First-principles data

At the r2SCAN+rVV10 level, the etch step (*Si)GeCl3 + HF(g) + H2O(g) → *SiH + GeCl3F(g) + H2O(g) (HF breaking the last Ge-Si back bond, with H2O as the proton's relay) on Si(111), with one H on each top Si atom (1.15 nm² cell) shows a Ge-F distance at the transition state (a bond that the reaction forms) of 1.85 Å, a O-H distance at the transition state (a bond that the reaction forms) of 0.99 Å, a Si-H distance at the transition state (a bond that the reaction forms) of 1.85 Å, a fluorine–hydrogen separation in the transition state for the bond that breaks of 1.66 Å, an oxygen–hydrogen separation in the transition state for the bond that breaks of 1.35 Å and a germanium–silicon separation in the transition state for the bond that breaks of 2.92 Å. At the r2SCAN+rVV10 level, the etch step (*Ge)2(*GeI)GeI + HF(g) → (*Ge)2(*GeI)GeF + HI(g) (HF replacing I) on Ge(100)-(2×1), with one I on each dimer atom (1.28 nm² cell) shows a r(Ge-F) at the TS, bond formed of 1.95 Å, a r(I-H) at the TS, bond formed of 1.78 Å, an interatomic F-H distance in the activated complex (bond cleaved by the reaction) of 1.30 Å, an interatomic Ge-I distance in the activated complex (bond cleaved by the reaction) of 3.13 Å and a lower bound on the imaginary-mode wavenumber of the transition state of 537 1/cm.